Calculations on the conversion of adsorbed (CH3)3CNH2 to adsorbed CH3C(CH2)(CH3)NH2 plus adsorbed hydrogen on Ru(0001) covered beforehand by 0.6 p-cymene per nm² (1.59 nm² cell, cymene: p-cymene) with optB88-vdW//rev-vdW-DF2 (remark: the same calculation in rev-vdW-DF2 missed its lab check on clean surfaces' barriers; the clean surface's cell may differ in width) yield an energy of the transition state less that on the clean surface, both relative to the gas of 0.20 eV.
With r2SCAN on r2SCAN+rVV10 geometries, we obtain for a surface N atom (bonded to 3 Si, and to Al of the adsorbate; level with the adsorbate-free surface's top heavy atom) beside reacted AlCl3 (split into AlCl (on N) and 2 × Cl (on Si)) on bare (10-10)-oriented β-Si3N4 surface (adsorbate coverage of 0.76 per nm²) (remark: other products may be lower) a Bader charge of N (ground state) of -2.33 e and a Bader charge of N (with the core hole, counting its charge) of -1.75 e.
Calculations on Be on Ga's site next to a vacancy of O in β-Ga2O3 (C2/m) (charge 0, spin 1/2, on the Ga site with 4 O at a mean 1.84 Å and the O site with 3 Ga at a mean 1.91 Å, about Cs symmetry, nucleus: Ga with 4 O at 1.83 to 1.86 Å, 3.31 Å from the atom with the most spin, mean of 2 alike) with PBEsol on HSE06 geometries (remark: this charge is never the stable one) yield a quadrupole coupling eQVzz/h of ⁶⁹Ga of 15.8 MHz and a net spin on the atom (in its Voronoi cell) of 0.008 electrons.
Calculations on O trapped at a vacancy of W in WN (Pm-3m) (O next to 3 W, host N displaced off the lattice sites) with PBEsol on rescaled r2SCAN geometries (remark: not checked against measurements; the lowest interstitial has a host atom off its site, which may take a high barrier to reach; in the undisturbed crystal it would dissolve less, bind to vacancies much more strongly and perhaps move faster) yield a binding energy of interstitial O to the vacancy (positive if they attract, without zero-point energy) of 2.51 eV and a binding energy of interstitial O to the vacancy (positive if they attract, with zero-point energy from r2SCAN) of 2.50 eV.
Calculations on the strontium-aluminum pair (SrHf–AlHf) in ordered Hf0.5Zr0.5O2 (Pc) (polar orthorhombic phase, Hf and Zr in alternate (001) planes, charge -3, atom: Al with 5 O at 1.82 to 2.18 Å, part of the defect) with r2SCAN ΔSCF (remark: such values missed their lab check, which had only other elements) yield a core-level Al 2p binding-energy shift (relative to Al on Hf's site at charge -1) of -0.48 eV, an initial-state part of the Al 2p shift (relative to Al on Hf's site at charge -1) of -0.52 eV and a final-state (screening) part of the Al 2p shift (relative to Al on Hf's site at charge -1) of 0.04 eV.
Calculations on an O atom (bonded to 4 In; 3.60 Å from the defect) at an O vacancy (charge +2; the missing O was bonded to 2 In and 1 Zn; nearest metals Zn at 2.3 Å, In at 2.5 Å, In at 2.9 Å, Zn at 3.2 Å and In at 3.2 Å) in amorphous In-Zn-O with In:Zn = 5:1 with HSE06 on r2SCAN geometries (remark: such values missed their lab check; a learned potential made the glass) yield a quadrupole coupling C_Q of ¹⁷O of 3.63 MHz.
Calculations on Mg migration by the interstitial mechanism in TiSi (Pnma) (axes b < c < a) with r²SCAN (remark: not checked against measurements) yield a migration barrier (along [010]) of 1.69 eV, a migration barrier (in all three dimensions) of 1.71 eV, a solution energy at the highest saddle (against bulk Mg) of 7.39 eV, an energy of the true interstitial above the lowest form, where it takes a host atom's site of 0.24 eV and a migration barrier as a true interstitial, never resting on a host atom's site of 1.44 eV.
With PW6B95-D3(BJ)//ωB97X-D3(BJ), we obtain for the vapor-phase abstraction reaction of Al(C2H5)3 with fluorine atoms producing Al(CH3CH)(C2H5)2 and HF a reaction enthalpy at 298 K of -177.1 kJ/mol.
With RPBE on r2SCAN geometries, we obtain for a molybdenum dopant on a gold site (MoAu) in cubic AuAl2 (purple plague) (Fm-3m) (chemical-potential range limited by precipitation of the pure elements or by vacancies forming spontaneously, without other compounds as competing phases) (remark: not checked against measurements) a solution energy (Au-rich, Mo from bulk Mo) of 2.74 eV and a solution energy (Al-rich, Mo from bulk Mo) of 1.49 eV.
With r²SCAN, we obtain for an In atom (bonded to 5 O; 3.59 Å from the defect) at an O vacancy (charge 0; the missing O was bonded to 4 Zn; nearest metals Zn at 1.6 Å, Zn at 1.7 Å, Zn at 1.8 Å, Zn at 2.0 Å and Zn at 3.4 Å) in amorphous In-Zn-O with In:Zn = 1:5 (remark: not checked against measurements; a learned potential made the glass; with the core hole its sign may differ) an initial-state In 1s binding-energy shift (relative to its element's mean in the defect-free film) of -0.19 eV and an initial-state In 1s binding-energy shift (relative to the same atom without the defect) of -0.11 eV.
With HSE06, we obtain for a near-interfacial V_O center in the SiO2 (amorphous)/β-Ga2O3(-201) stack (β-Ga2O3 side of interface 1, 2.9 Å deep, site bound to 4 Ga atoms) (remark: one site in one model; a metastable level; this method missed its lab check) a transition level above valence band of β-Ga2O3 (+1/0) of 2.52 eV, a transition level below conduction band of β-Ga2O3 (+1/0) of 1.68 eV, a transition level above valence band of amorphous SiO2 (+1/0) of 3.36 eV and a transition level below conduction band of amorphous SiO2 (+1/0) of 4.11 eV.
Calculations on an O atom (in C6O5W; bonded to C, and to Ti of the surface; one of 2 alike) of reacted W(CO)6 (split into C6O5W (on Si and Ti) and O (on Si and Ti)) on bare C54-TiSi2(001) (coverage 0.64 per nm²) with PBEsol ΔSCF on r2SCAN+rVV10 geometries (remark: its lab check passed, but had no case like this; the thin slab distorts; the surface is metastable, as it has a lower form; other products may be lower) yield a core-level O 1s binding energy (from the Fermi level, calibrated to one measured line) of 533.08 eV.
Calculations on thermal ALD of NiAl on Al-terminated NiAl(100) from Ni(tmeda)Cl2, then Al(CH3)3, then H2 (doses: 10 Pa for 2 s then 100 Pa for 10 s then 100 Pa for 10 s, with 5 s purges, tmeda: tetramethylethylenediamine) with a mean-field microkinetic model on rev-vdW-DF2 (worse than guessing on published processes) (remark: this model missed its lab check; growth from the precursor alone may be false; the precursor already loosens a ligand as it lands; the model has no sink for the precursor's carbon, so any that stays limits growth; saturation is unsure, as dense layers rebuild the surface; no growth of NiAl, with solid C favoured; that may be false, as this functional puts deposition too far uphill) yield a net Al growth per cycle (200 °C) of 0.046 atoms/nm² and a net Ni growth per cycle (200 °C) of 0.048 atoms/nm².
With r2SCAN ΔSCF, we obtain for molybdenum at an interstitial site (Mo_i) in hexagonal gallium nitride (charge +4, atom: N with 1 Mo at 1.75 Å and 3 Ga at 2.03 to 2.21 Å, 1.8 Å from the defect) (remark: such values missed their lab check) a core-level N 1s binding-energy shift (relative to the perfect crystal) of 2.81 eV, an initial-state part of the N 1s shift (relative to the perfect crystal) of 3.14 eV and a final-state (screening) part of the N 1s shift (relative to the perfect crystal) of -0.33 eV.
Calculations on an O atom (neighbours Ga at 1.82 Å (which has 4 O), Ga at 1.96 Å (5 O), In at 2.09 Å (5 O)) in amorphous indium gallium zinc oxide with an atomic ratio of In:Ga:Zn = 4:2:3 (quenched structure 5, no defects, broadening of 1 eV, energy axis shifted so the ZnO peak matches experiment) with r2SCAN with half a core hole (remark: not checked against measurements; a learned potential made the glass) yield a peak cross-section of the O K-edge absorption (1st of 2 peaks) of 1.23 Mb and a peak cross-section of the O K-edge absorption (2nd of 2 peaks) of 0.93 Mb.
Calculations on an O atom (bonded to 4 In; 2.65 Å from the defect) at an O vacancy with one H 3.6 Å away (charge -1; as H on metal; the missing O was bonded to 2 In and 1 Zn; the metals nearest to the vacant site are Zn at 1.4 Å, Ga at 1.5 Å, In at 2.4 Å, Zn at 2.9 Å and Zn at 3.5 Å) in a-InGaZnO4 model prepared by cooling at 3 K/ps with r²SCAN (remark: not checked against measurements; a learned potential made the glass; metals trap two of the electrons, and in HSE06 such forms are almost never as stable as charge +1; without the cell's charged background, about 0.2 eV higher per unit of positive charge; with the core hole its sign may differ) yield an initial-state O 1s binding-energy shift (relative to its element's mean in the defect-free film) of -0.05 eV and an initial-state O 1s binding-energy shift (relative to the same atom without the defect) of -0.07 eV.